Relaxed structures from a DFT study of Mo on W's site next to interstitial H in WSe2 (P63/mmc); 2H polytype, at the measured lattice

They can include metastable forms, forms that only their symmetry keeps from distorting, and reference structures, such as a clean host or a free molecule. Many lattices were held, and may come from another functional. Learned potentials proposed many of the starting structures, and made any amorphous part.

A supercell with the defect (1 H, 1 Mo, 80 Se and 39 W atoms, net moment 1 μB), relaxed in r2SCAN:
121
Lattice="6.564 -11.3692 0 3.282 0 12.96 -11.487 -8.5269 0" pbc="T T T"
Se -4.936 -16.193 1.539
Se -4.933 -10.344 1.518
Se -3.286 -18.974 1.568
Se -1.66 -16.102 1.562
Se -6.561 -13.268 1.581
Se -3.308 -13.257 1.585
Se -0.027 -13.262 1.577
Se 3.261 -13.273 1.574
Se 4.901 -10.453 1.571
Se -8.203 -10.429 1.574
Se -1.663 -10.414 1.58
Se 1.623 -10.428 1.578
Se -6.584 -7.56 1.576
Se -3.291 -7.558 1.579
Se -0.009 -7.581 1.577
Se 3.272 -7.593 1.563
Se -4.944 -4.728 1.577
Se -1.653 -4.736 1.574
Se 1.64 -4.748 1.574
Se -0.008 -1.91 1.573
W -4.936 -18.051 3.239
W -1.666 -17.992 3.239
W -6.56 -15.227 3.239
W -3.314 -15.219 3.24
W -0.029 -15.157 3.243
H -4.937 -14.335 3.239
W -8.211 -12.32 3.238
W -1.659 -12.309 3.243
W 1.624 -12.325 3.243
W 4.908 -12.338 3.24
Mo -4.938 -12.133 3.24
W -9.848 -9.489 3.238
W -6.559 -9.46 3.239
W -3.313 -9.454 3.243
W -0.016 -9.473 3.244
W 3.272 -9.483 3.241
W -4.94 -6.618 3.242
W -1.646 -6.622 3.244
W 1.643 -6.642 3.241
W -3.296 -3.791 3.243
W -0.006 -3.8 3.241
Se -3.287 -18.975 4.909
Se -4.936 -16.193 4.94
Se -1.662 -16.105 4.92
Se -6.562 -13.266 4.896
Se -3.312 -13.259 4.898
Se -0.025 -13.264 4.91
Se 3.265 -13.272 4.911
Se 4.902 -10.453 4.908
Se -8.204 -10.429 4.902
Se -1.663 -10.416 4.907
Se 1.627 -10.428 4.906
Se -6.587 -7.563 4.904
Se -3.292 -7.559 4.908
Se -0.006 -7.58 4.909
Se 3.275 -7.592 4.918
Se -4.943 -4.73 4.91
Se -1.649 -4.734 4.911
Se 1.643 -4.745 4.906
Se -0.005 -1.908 4.905
Se -4.937 -10.344 4.963
Se -1.636 -12.308 8.049
Se -4.917 -6.625 8.049
Se -1.636 -17.997 8.053
Se -3.277 -15.153 8.053
Se 0.005 -15.152 8.05
Se 3.292 -15.152 8.052
Se -4.917 -12.311 8.052
Se 1.65 -12.31 8.051
Se 4.933 -12.312 8.056
Se -6.559 -9.469 8.053
Se -3.274 -9.465 8.051
Se 0.01 -9.467 8.051
Se 3.293 -9.47 8.055
Se 6.572 -9.473 8.058
Se -1.63 -6.624 8.051
Se 1.653 -6.626 8.054
Se 4.933 -6.626 8.056
Se 0.011 -3.784 8.055
Se 3.293 -3.785 8.055
Se 1.65 -0.945 8.056
W -1.635 -16.101 9.717
W 1.648 -16.1 9.716
W -3.274 -13.256 9.718
W 0.006 -13.256 9.715
W 3.289 -13.259 9.719
W -4.915 -10.415 9.717
W -1.632 -10.415 9.717
W 1.65 -10.417 9.718
W 4.931 -10.418 9.723
W 8.213 -10.419 9.722
W -6.556 -7.574 9.718
W -3.274 -7.571 9.716
W 0.009 -7.573 9.718
W 3.292 -7.575 9.721
W 6.573 -7.576 9.722
W -1.632 -4.732 9.719
W 1.651 -4.732 9.721
W 4.933 -4.731 9.722
W 0.009 -1.891 9.722
W 3.291 -1.891 9.722
Se -1.631 -17.996 11.384
Se 0.007 -15.151 11.381
Se 3.289 -15.155 11.384
Se -3.271 -15.15 11.385
Se -4.911 -12.307 11.387
Se -1.632 -12.309 11.383
Se 1.647 -12.312 11.385
Se 4.93 -12.314 11.387
Se -6.553 -9.467 11.385
Se -3.274 -9.466 11.381
Se 0.009 -9.468 11.383
Se 3.29 -9.471 11.387
Se 6.574 -9.47 11.389
Se -4.914 -6.624 11.382
Se -1.633 -6.627 11.384
Se 1.65 -6.628 11.386
Se 4.933 -6.627 11.388
Se 0.009 -3.787 11.387
Se 3.293 -3.785 11.389
Se 1.651 -0.944 11.389

A supercell with the defect (1 H, 1 Mo, 48 Se and 23 W atoms, net moment 1 μB), relaxed in r2SCAN:
73
Lattice="-9.846 5.6846 0 -9.846 -5.6846 0 3.282 0 12.96" pbc="T T T"
Se -14.769 0.875 1.537
Se -4.918 1.018 1.516
Se -8.203 -4.735 1.558
Se -13.108 -1.895 1.573
Se -9.834 -1.895 1.57
Se -6.548 -1.89 1.584
Se -3.29 -1.893 1.582
Se -8.2 0.946 1.577
Se -1.639 0.948 1.578
Se -11.481 0.95 1.564
Se -9.847 3.791 1.573
Se -6.575 3.784 1.573
W -6.548 -3.852 3.241
W -9.83 -3.788 3.239
H -4.928 -2.963 3.239
W -14.765 -0.975 3.24
W -11.471 -0.939 3.239
W -8.202 -0.946 3.24
W -1.635 -0.946 3.24
Mo -4.916 -0.765 3.24
W -13.141 1.837 3.241
W -9.843 1.899 3.24
W -6.544 1.898 3.24
W -3.291 1.903 3.24
W -8.205 4.746 3.24
Se -8.204 -4.736 4.922
Se -13.107 -1.896 4.906
Se -9.835 -1.894 4.907
Se -6.548 -1.89 4.897
Se -3.29 -1.892 4.898
Se -14.768 0.874 4.944
Se -11.478 0.95 4.914
Se -8.201 0.946 4.903
Se -1.637 0.948 4.901
Se -9.848 3.792 4.907
Se -6.574 3.785 4.907
Se -4.918 1.018 4.964
Se -9.86 -3.787 8.053
Se -6.576 -3.787 8.055
Se -14.784 -0.946 8.056
Se -11.5 -0.945 8.054
Se -8.216 -0.943 8.052
Se -4.936 -0.944 8.052
Se -1.655 -0.944 8.053
Se -13.141 1.899 8.054
Se -9.86 1.899 8.054
Se -6.579 1.897 8.055
Se -3.293 1.898 8.055
Se -8.218 4.74 8.055
W -8.219 -4.734 9.719
W -13.143 -1.892 9.72
W -9.859 -1.892 9.718
W -6.577 -1.891 9.72
W -3.297 -1.89 9.72
W -14.783 0.95 9.721
W -11.501 0.95 9.72
W -4.938 0.95 9.719
W -1.654 0.95 9.721
W -8.22 0.95 9.721
W -9.862 3.793 9.72
W -6.579 3.791 9.722
Se -9.857 -3.785 11.386
Se -6.578 -3.787 11.386
Se -14.781 -0.944 11.387
Se -11.5 -0.946 11.385
Se -8.218 -0.945 11.385
Se -4.934 -0.943 11.388
Se -1.655 -0.944 11.388
Se -13.14 1.899 11.386
Se -9.859 1.9 11.387
Se -6.578 1.896 11.388
Se -3.296 1.898 11.385
Se -8.219 4.741 11.387

A supercell with the defect (1 H, 1 Mo, 48 Se and 23 W atoms, net moment 1 μB), relaxed in HSE06:
73
Lattice="-9.846 5.6846 0 -9.846 -5.6846 0 3.282 0 12.96" pbc="T T T"
Se -14.767 0.868 1.548
Se -4.917 1.03 1.531
Se -8.203 -4.737 1.571
Se -13.103 -1.893 1.585
Se -9.83 -1.896 1.584
Se -6.538 -1.892 1.606
Se -3.298 -1.895 1.603
Se -11.477 0.948 1.577
Se -8.2 0.944 1.59
Se -1.637 0.947 1.593
Se -9.85 3.79 1.585
Se -6.578 3.787 1.584
W -6.545 -3.86 3.241
W -9.829 -3.789 3.241
H -4.927 -2.982 3.24
W -14.763 -0.978 3.239
W -11.466 -0.94 3.24
W -8.2 -0.947 3.241
W -1.636 -0.948 3.24
Mo -4.914 -0.75 3.24
W -13.14 1.828 3.24
W -9.843 1.898 3.24
W -6.548 1.905 3.24
W -3.286 1.909 3.24
W -8.208 4.745 3.24
Se -8.203 -4.738 4.911
Se -13.103 -1.893 4.894
Se -9.831 -1.895 4.897
Se -6.537 -1.891 4.876
Se -3.298 -1.895 4.877
Se -14.767 0.867 4.93
Se -11.476 0.948 4.903
Se -8.199 0.945 4.89
Se -1.637 0.947 4.888
Se -4.917 1.03 4.95
Se -9.849 3.791 4.895
Se -6.575 3.787 4.894
Se -9.861 -3.786 8.065
Se -6.577 -3.786 8.067
Se -14.786 -0.946 8.068
Se -11.501 -0.944 8.067
Se -8.218 -0.942 8.066
Se -4.937 -0.942 8.065
Se -1.656 -0.944 8.066
Se -13.143 1.9 8.067
Se -9.861 1.899 8.067
Se -6.58 1.898 8.068
Se -3.296 1.899 8.068
Se -8.22 4.74 8.067
W -8.22 -4.734 9.719
W -13.144 -1.892 9.72
W -9.86 -1.892 9.718
W -6.578 -1.89 9.72
W -3.298 -1.89 9.72
W -14.784 0.95 9.72
W -11.502 0.951 9.72
W -8.221 0.951 9.721
W -4.939 0.95 9.72
W -1.656 0.951 9.721
W -9.863 3.794 9.721
W -6.581 3.793 9.722
Se -9.858 -3.784 11.372
Se -6.578 -3.786 11.373
Se -14.783 -0.943 11.373
Se -11.501 -0.946 11.372
Se -8.218 -0.944 11.372
Se -4.935 -0.943 11.374
Se -1.656 -0.943 11.375
Se -13.141 1.9 11.373
Se -9.861 1.9 11.374
Se -6.579 1.898 11.375
Se -3.297 1.899 11.373
Se -8.22 4.742 11.375

A supercell with the defect (1 H, 1 Mo, 48 Se and 23 W atoms, net moment 1 μB), relaxed in PBEsol:
73
Lattice="-9.846 5.6846 0 -9.846 -5.6846 0 3.282 0 12.96" pbc="T T T"
Se -14.769 0.888 1.54
Se -4.917 0.997 1.514
Se -8.203 -4.736 1.555
Se -13.112 -1.901 1.572
Se -9.838 -1.895 1.568
Se -6.554 -1.887 1.576
Se -3.283 -1.89 1.573
Se -11.478 0.949 1.56
Se -8.198 0.945 1.573
Se -1.638 0.948 1.574
Se -9.842 3.791 1.57
Se -6.568 3.778 1.571
W -9.831 -3.787 3.241
W -6.554 -3.843 3.24
H -4.925 -2.874 3.238
W -14.764 -0.972 3.24
W -11.474 -0.94 3.241
W -8.204 -0.946 3.241
W -1.631 -0.946 3.24
Mo -4.916 -0.797 3.241
W -13.132 1.844 3.24
W -9.84 1.898 3.24
W -6.537 1.885 3.242
W -3.295 1.889 3.242
W -8.199 4.745 3.241
Se -8.203 -4.737 4.927
Se -13.112 -1.901 4.91
Se -9.839 -1.895 4.913
Se -6.553 -1.887 4.905
Se -3.284 -1.891 4.906
Se -14.767 0.888 4.94
Se -11.477 0.95 4.92
Se -8.199 0.945 4.909
Se -1.636 0.947 4.907
Se -9.843 3.791 4.911
Se -6.566 3.779 4.911
Se -4.918 0.995 4.969
Se -9.861 -3.787 8.049
Se -11.502 -0.945 8.049
Se -8.218 -0.943 8.048
Se -4.938 -0.944 8.048
Se -1.656 -0.944 8.048
Se -13.142 1.9 8.05
Se -9.86 1.899 8.05
Se -6.578 1.897 8.048
Se -3.295 1.898 8.05
Se -6.577 -3.786 8.051
Se -14.785 -0.946 8.051
Se -8.219 4.74 8.05
W -8.221 -4.734 9.718
W -13.144 -1.892 9.719
W -9.862 -1.892 9.718
W -6.579 -1.891 9.72
W -3.298 -1.89 9.719
W -11.502 0.949 9.718
W -4.94 0.95 9.718
W -1.656 0.949 9.721
W -14.784 0.95 9.72
W -8.22 0.951 9.72
W -9.863 3.793 9.719
W -6.58 3.789 9.721
Se -9.859 -3.785 11.39
Se -6.579 -3.787 11.389
Se -14.783 -0.944 11.39
Se -11.501 -0.946 11.389
Se -8.219 -0.945 11.388
Se -4.936 -0.943 11.391
Se -1.656 -0.945 11.391
Se -13.14 1.899 11.388
Se -9.86 1.9 11.389
Se -6.578 1.896 11.391
Se -3.297 1.897 11.388
Se -8.22 4.74 11.39

A supercell with the defect (1 H, 1 Mo, 48 Se and 23 W atoms, net moment 1 μB), relaxed in RPBE:
73
Lattice="-9.846 5.6846 0 -9.846 -5.6846 0 3.282 0 12.96" pbc="T T T"
Se -8.207 -4.732 1.535
Se -9.842 -1.891 1.547
Se -14.771 0.891 1.518
Se -11.48 0.954 1.541
Se -4.921 1.003 1.492
Se -9.847 3.794 1.548
Se -13.116 -1.895 1.552
Se -6.556 -1.884 1.556
Se -3.288 -1.887 1.553
Se -8.202 0.95 1.553
Se -1.642 0.952 1.555
Se -6.573 3.783 1.551
W -9.834 -3.783 3.241
W -6.557 -3.84 3.24
H -4.928 -2.893 3.238
W -14.767 -0.967 3.24
W -11.477 -0.936 3.241
W -8.207 -0.942 3.24
W -1.635 -0.943 3.239
Mo -4.919 -0.785 3.24
W -13.134 1.848 3.24
W -9.843 1.903 3.24
W -6.54 1.891 3.241
W -3.299 1.895 3.241
W -8.204 4.748 3.24
Se -8.207 -4.733 4.946
Se -13.116 -1.896 4.931
Se -9.841 -1.89 4.933
Se -6.555 -1.884 4.924
Se -3.288 -1.887 4.926
Se -8.202 0.949 4.929
Se -11.479 0.955 4.94
Se -1.64 0.951 4.925
Se -9.847 3.796 4.932
Se -6.572 3.784 4.93
Se -14.771 0.892 4.961
Se -4.922 1.001 4.99
Se -9.857 -3.791 8.03
Se -6.573 -3.79 8.031
Se -14.781 -0.95 8.032
Se -11.498 -0.949 8.028
Se -8.213 -0.947 8.028
Se -4.934 -0.948 8.03
Se -1.652 -0.949 8.028
Se -13.139 1.895 8.03
Se -9.857 1.894 8.031
Se -6.576 1.893 8.029
Se -3.291 1.893 8.029
Se -8.215 4.736 8.03
W -8.217 -4.739 9.719
W -13.14 -1.897 9.719
W -9.858 -1.896 9.717
W -6.576 -1.895 9.72
W -3.294 -1.895 9.72
W -14.781 0.947 9.721
W -11.499 0.944 9.719
W -8.216 0.946 9.721
W -4.937 0.946 9.719
W -1.653 0.944 9.721
W -9.86 3.79 9.719
W -6.578 3.785 9.721
Se -9.855 -3.789 11.408
Se -6.575 -3.79 11.41
Se -11.497 -0.95 11.409
Se -14.779 -0.948 11.409
Se -8.216 -0.949 11.409
Se -4.932 -0.947 11.411
Se -1.651 -0.948 11.412
Se -13.136 1.895 11.409
Se -9.857 1.896 11.409
Se -6.574 1.893 11.412
Se -3.293 1.893 11.408
Se -8.216 4.736 11.411
